First-principles data

At the r²SCAN level, the (10-12) face of Ti2SnO6 (P-31m) shows a surface energy of 1.0 J/m².
At the r²SCAN+rVV10 level, the (010) surface of Sc2TeSe2 (Immm) shows a surface energy of 0.5 J/m².
At the r²SCAN+rVV10 level, SrSnSb2 (R-3m) shows a volume of 32 Å³ per atom.
According to HSE06, as a correction to r²SCAN, the (100) face of PrLuO3 perovskite (remark: about 0.3 eV more on a face of like energy; 4f levels left out) has an electron affinity by HSE06 of 0.41 eV and an ionisation energy by HSE06 of 6.58 eV.
According to r²SCAN, TiP-type zirconium monoarsenide (P63/mmc) has a net moment of 0.0 μB per atom.
According to r²SCAN, pseudowollastonite-type strontium metagermanate has a depth of the self-trapped hole's level of 2.15 eV and a hole self-trapping energy of 0.852 eV.
According to RPA, on RPBE's structures, the (0001) surface of HfNb3Ga2C2 (P3m1) has an adsorption energy of CO in the RPA of -2.10 eV.
According to r²SCAN+U, Ni8AlB15O32 (P1) has a net moment of 0.0 μB per atom.
According to r²SCAN, Zr4ON (I41md) has a density of 6.81 g/cm³, an energy above competing phases of 20 meV/atom, a cohesive energy of 6.72 eV/atom and a states at Fermi level of 0.40 per eV per atom.
According to a learned potential, on slabs that it relaxed and DFT didn't, MgB4 (Pnma) has a mean surface energy of the equilibrium shape, from slabs that a learned potential relaxed and DFT didn't of 2.34 J/m², a share of the equilibrium shape on its main form of face, from slabs that a learned potential relaxed and DFT didn't of 25 %, a flatness of the equilibrium shape, from slabs that a learned potential relaxed and DFT didn't of 1.19, an elongation of the equilibrium shape, from slabs that a learned potential relaxed and DFT didn't of 1.07 and a sphericity of the equilibrium shape, from slabs that a learned potential relaxed and DFT didn't of 0.96.
According to HSE, Cd4TeSe3 (P-43m) has a calculated least direct gap of 1.40 eV.
According to r²SCAN, the (010) face of CsBeAsO4 (Pna21) has a surface energy of 0.4 J/m².